Calculated properties

| Formula | Symmetry | Theory | Remark | Energy of mixing from PbMoO4 and SrMoO4 in the I41/a structure [meV/atom] |
|---|---|---|---|---|
| tetragonal Mo2 O8 Pb1 Sr1 | I-4, #82 | HSE06 hybrid DFT | doubtful: it includes the strain energy of another functional's geometry | -0.417 |